At the GGA-PBE level, CoAg in R-3m shows an enthalpy of formation of 0.44 eV atom⁻¹.

According to GGA-PBE, Li4Ag4SO3 in Imm2 has an enthalpy of formation of -0.90 eV atom⁻¹.

At the PET-MAD-S 1.6 (machine-learned potential) level, Pb3Sn2S4Se in R3m shows an enthalpy of formation of -0.59 eV atom⁻¹.

At the GGA-PBEsol level, normal spinel Mg2SnO4 shows an enthalpy of formation of -2.31 eV atom⁻¹.

According to GGA-PBE, Ta3W2Cr3N4 in P4mm has an enthalpy of formation of -0.60 eV atom⁻¹.

At the MACE-MPA-0 (machine-learned potential) level, Ba4BiAsSb2O12 in I4/mmm shows an enthalpy of formation of -2.11 eV atom⁻¹.

At the PBE+D3(BJ) level, Sb2SSeTe in R3m shows an enthalpy of formation of -0.20 eV atom⁻¹.

According to SCAN, ordered Ge0.5Si0.5O2 in I41md (remark: doubtful: it includes the strain energy of another functional's geometry) has an enthalpy of formation of -2.38 eV atom⁻¹.

At the GGA-PBEsol level, MgZn2S2Se in P3m1 shows an enthalpy of formation of -0.95 eV atom⁻¹.

At the r2SCAN meta-GGA level, B20 NiSi shows an enthalpy of formation of -0.37 eV atom⁻¹. In the lab, NiSi (Pnma) shows a formation enthalpy of -20.6 kcal/mol (298 K).

At the rev-vdW-DF2 level, a sheet of ZnBi2Te4 in R-3m (1 layer) shows an enthalpy of formation of -0.16 eV atom⁻¹.

According to GGA-PBE, ordered Al0.25In0.25Ga0.5Sb in Pm has an enthalpy of formation of -0.14 eV atom⁻¹.

According to GGA-PBEsol, Ta3VNb2N6 in P31m has an enthalpy of formation of -1.34 eV atom⁻¹.

At the GGA-PBEsol level, Mn3Ir in P63/mmc shows an enthalpy of formation of -0.20 eV atom⁻¹.

At the GGA-PBEsol level, MnFeNi2Pt4 in I4/mmm shows an enthalpy of formation of -0.24 eV atom⁻¹.

According to GGA-PBE, CaGa4O7 in C2/c has an enthalpy of formation of -2.08 eV atom⁻¹.

At the GGA-PBE level, hexagonal FeGe in P6/mmm shows an enthalpy of formation of -0.12 eV atom⁻¹.

According to MACE-MPA-0 (machine-learned potential), HfZrO4 in C2/m has an enthalpy of formation of -3.55 eV atom⁻¹.

According to SevenNet-l3i5 (machine-learned potential), La3LuZr4O14 in R-3m has an enthalpy of formation of -3.45 eV atom⁻¹.

According to GGA-PBE, HfTiN in Pmn21 has an enthalpy of formation of -1.25 eV atom⁻¹.

At the PET-MAD-S 1.6 (machine-learned potential) level, Ta2NbVN4 in P3m1 shows an enthalpy of formation of -1.26 eV atom⁻¹.

According to PET-OMat-S (machine-learned potential), a sheet of SnScSbTe4 has an enthalpy of formation of -0.56 eV atom⁻¹.

According to optB88-vdW, GeSc2Se2Te2 in Imm2 (remark: doubtful: it includes the strain energy of another functional's geometry) has an enthalpy of formation of -1.04 eV atom⁻¹.

According to DFT-LDA, SrSi6 in Cmcm has an enthalpy of formation of -0.16 eV atom⁻¹.

At the PET-MAD-S 1.6 (machine-learned potential) level, rock salt NbC in Fm-3m shows an enthalpy of formation of -0.68 eV atom⁻¹. In experiments on NbC (Fm-3m), the formation enthalpy is -140.4 kJ/mol (298 K).

According to r2SCAN meta-GGA, Na2InAgH4O4 in I-42m (remark: doubtful: it includes the strain energy of another functional's geometry) has an enthalpy of formation of -1.01 eV atom⁻¹.

At the SevenNet-0 (machine-learned potential) level, ordered Ge0.25Si0.75O2 in Pmmm shows an enthalpy of formation of -2.37 eV atom⁻¹.

According to GGA-PBEsol, ordered Ga0.8Al0.2P0.2As0.8 in Imm2 has an enthalpy of formation of -0.36 eV atom⁻¹.

According to RPBE, a sheet of HfSnS2Se2 in Pm (1 ML) (remark: doubtful: it includes the strain energy of another functional's geometry) has an enthalpy of formation of -0.82 eV atom⁻¹.

At the GGA-PBEsol level, AlInGaAs3 in Cc shows an enthalpy of formation of -0.31 eV atom⁻¹.

According to revPBE, Ge5C3 in P-43m has an enthalpy of formation of 0.59 eV atom⁻¹.

At the DFT-LDA level, WSTe in R3m (remark: doubtful: it includes the strain energy of another functional's geometry) shows an enthalpy of formation of -0.47 eV atom⁻¹.